Simulation summary

One CO2 molecule in SiO2 glass (at one cell's limiting aperture, a ring window of 9 Si and 9 O atoms, centered 2.4 Å from the closest atom of the undeformed glass, nearest contact C–O 2.53 Å) was studied in r²SCAN+rVV10 (remark: a learned potential made the glass), where its length of the hop over the barrier equals 3.3 Å, its largest net move of an atom of the glass in the hop over the barrier equals 0.3 Å, its barrier of that single hop from its shallower side (at coarser settings) equals 0.17 eV and its barrier of that single hop from its deeper side (at coarser settings) equals 0.30 eV.

One HF molecule in organosilicate glass (SiCOH) with two methyl groups to three Si (modelled as Si27C18O45H54) (at one cell's bottleneck, centred 1.94 Å from the nearest atom of the undisturbed glass, closest contact H to O 2.08 Å) was studied in r²SCAN+rVV10 (remark: the glass is a bond-switching model; one of the path's saddles is unconfirmed, so the barrier may be too low; a lower path may be missing), where its length of the hop over the barrier equals 2.5 Å, its largest net move of an atom of the glass in the hop over the barrier equals 0.6 Å, its barrier of that single hop from its shallower side (at coarser settings) equals 0.20 eV and its barrier of that single hop from its deeper side (at coarser settings) equals 0.25 eV.

One Xe atom in phosphosilicate glass (PSG) with P:Si = 1:8 (Si32P4O74 model) (at one supercell's bottleneck, ringed by 9 Si, 1 P and 10 O atoms and centred 2.21 Å from the nearest atom of the empty host, with a closest Xe–O contact of 2.89 Å) was studied in r²SCAN+rVV10 (remark: the glass is a bond-switching model), where its length of the hop over the barrier equals 6.7 Å, its largest net move of an atom of the glass in the hop over the barrier equals 0.4 Å, its barrier of that single hop from its shallower side (at coarser settings) equals 1.48 eV and its barrier of that single hop from its deeper side (at coarser settings) equals 2.03 eV.

Within r²SCAN+rVV10, one triplet O2 molecule in amorphous SiC:H with a hydrogen content of 42 at.% (simulation cell Si40C44H60) (at the bottleneck of one cell, in a ring of 9 Si and 9 C atoms, centered 1.55 Å from the nearest atom of the unperturbed glass, shortest contact O–H 1.79 Å) (remark: the glass is a bond-switching model; the search can miss sites where the gas takes an electron or reacts) is found to have a length of the hop over the barrier of 5.7 Å, a largest net move of an atom of the glass in the hop over the barrier of 1.1 Å, a barrier of that single hop from its shallower side (at coarser settings) of 1.12 eV and a barrier of that single hop from its deeper side (at coarser settings) of 1.85 eV.

Within r²SCAN+rVV10, one Xe atom in amorphous BN with sp² bonding (at one cell's limiting aperture, a ring window of 7 B and 7 N atoms, centered 0.94 Å from the closest atom of the undeformed glass, nearest contact Xe–N 2.58 Å) (remark: the glass is a bond-switching model; bonds of the glass change) is found to have a length of the hop over the barrier of 7.0 Å, a largest net move of an atom of the glass in the hop over the barrier of 0.3 Å, a barrier of that single hop from its shallower side (at coarser settings) of 3.62 eV and a barrier of that single hop from its deeper side (at coarser settings) of 5.22 eV.

Within r²SCAN+rVV10, one Ne atom in Al2O3 glass (at one cell's limiting aperture, a ring window of 6 Al and 6 O atoms, centered 0.68 Å from the closest atom of the undeformed glass, nearest contact Ne–O 2.17 Å) (remark: a learned potential made the glass; bonds of the glass change) is found to have a length of the hop over the barrier of 4.9 Å, a largest net move of an atom of the glass in the hop over the barrier of 0.3 Å, a barrier of that single hop from its shallower side (at coarser settings) of 1.24 eV and a barrier of that single hop from its deeper side (at coarser settings) of 1.34 eV.

Within r²SCAN+rVV10, one CO2 molecule in amorphous SiO2 with one OH group per six Si atoms (Si36O75H6 model) (bottleneck geometry for a single cell: centre to nearest atom of the empty glass 0.7 Å, shortest guest–glass separation O···H 1.97 Å) (remark: the glass is a bond-switching model; a lower path may be missing) is found to have a length of the hop over the barrier of 1.5 Å, a largest net move of an atom of the glass in the hop over the barrier of 1.3 Å, a barrier of that single hop from its shallower side (at coarser settings) of 0.02 eV and a barrier of that single hop from its deeper side (at coarser settings) of 0.26 eV.

Within r²SCAN+rVV10, one Xe atom in organosilica glass (SiCOH) with Si:CH3 = 3:1 (model composition Si30C10O55H30) (bottleneck geometry for a single cell: centre to nearest atom of the empty glass 0.87 Å, shortest guest–glass separation Xe···H 2.77 Å) (remark: the glass is a bond-switching model) is found to have a length of the hop over the barrier of 6.3 Å, a largest net move of an atom of the glass in the hop over the barrier of 2.0 Å, a barrier of that single hop from its shallower side (at coarser settings) of 0.57 eV and a barrier of that single hop from its deeper side (at coarser settings) of 1.10 eV.